First-principles data

AlGaIn2Se6 (C2/c, No. 15) by r²SCAN+rVV10 shifted to the HSE06 gap → n(589 nm) at 15° from c 3.03, index of refraction along b at a wavelength of 589 nm 3.14, refractive index at 589 nm for light polarized at 45° to a 3.18
IrOSc3 (R-3c, No. 167) by r²SCAN → compression modulus 133 GPa